Computed values

DFT-LDA predicts that a substitutional lithium impurity in hcp Mg (on 1 of 36 sublattice sites) has a near-Fermi-level density of states (DOS, window half-width ≈ 0.4 eV) of 0.389 states/eV per atom.